Simulation summary

| compound | space group | case | functional | remark | result |
|---|---|---|---|---|---|
| tetragonal KRh$_2$As$_2$ | #139 | r2SCAN structure | r2SCAN with spin–orbit coupling + Boltzmann transport with a constant mean free path | the same calculation in r2SCAN missed its lab check; so anisotropic that a polycrystal's value can lie far from the mean | apparent carrier density from the size of the mean Hall coefficient at 295 K 0.863 ×10²² cm⁻³; Hall mobility at 295 K per nm of mean free path 2.89 cm²/(V s) |
| polar orthorhombic (Pca21) Hf0.5Zr0.5O2 with Al on 6.25% of the cation sites and compensating vacancies on 1.56% of the O sites | - | (111) film at +1% biaxial strain, one quasi-random Hf15Zr15Al2O63 cell, uniform polarization reversal through the tetragonal structure | LDA | not checked against measurements; the tetragonal structure is distorted | switching barrier 48.3 meV per formula unit; energy of the reversed state relative to the start, with the dopants left in place 38.9 meV per formula unit; spontaneous polarization (half the charge switched along c) 45.2 μC/cm² |
| interstitial Cl in a heterostructure of amorphous HfO$_2$ between TiN(001) electrodes carrying 5.2 extra O per square nanometre | - | 2.3 Å from the electrode's outer plane at interface 1, 8.6×10¹³ per cm² | r2SCAN | one site in one model; the defect moves or rebonds away from this site; includes a wider rearrangement of the stack; only its sign was checked against measurements | shift of the electron barrier (positive if the effective work function rises) -0.18 eV |
| melt-quenched amorphous InGaZnO$_4$ (quench rate 270 K/ps) | - | In atom (bonded to 5 O; to 6 O without the defect; 2.97 Å from the defect) at an O vacancy (charge +2; the missing O was bonded to 2 In, 1 Ga and 1 Zn; nearest metals In at 2.3 Å, Zn at 2.5 Å, In at 3.0 Å, Ga at 3.3 Å and Ga at 3.4 Å) | r2SCAN | such values missed their lab check, which had only other elements; a learned potential made the glass; includes a lasting rearrangement of the glass | quadrupole coupling C_Q of ¹¹⁵In -134 MHz; field-gradient asymmetry η 0.64 |